crystal	space group	system	theory	remark	surface energy [J/m²]
orthorhombic Ir3ZrMg2	Cmmm, no. 65	(010) facet	PBEsol	-	2.08
MnGe	P213	(210) surface	r2SCAN	-	1.00
hexagonal ScBC	P6_3/mmc, no. 194	(10-13) facet	r2SCAN	-	2.16
LuTe3	Cmcm	(010) surface	optB86b-vdW	-	0.21
monoclinic In2Na2SiS6	Cc, no. 9	(110) facet	r2SCAN+rVV10	perhaps lowered by a distortion	0.47
monoclinic VLaO4	P2_1/c, no. 14	(011) facet	r2SCAN	-	0.53
Eu3InO	Pm-3m	(210) surface	r2SCAN	-	0.84
GdAuIn	P-62m	(10-10) surface	r2SCAN	-	1.25
orthorhombic Y3SiS2	Immm, no. 71	(010) facet	r2SCAN+rVV10	-	0.94
orthorhombic CoFeZr	Imma, no. 74	(011) facet	r2SCAN	-	2.42
monoclinic ordered NbIrGe0.5Si0.5	P2_1/c, no. 14	(101) facet	r2SCAN	-	2.08
hexagonal CdMgHo	P-62m, no. 189	(11-21) facet	r2SCAN	-	1.06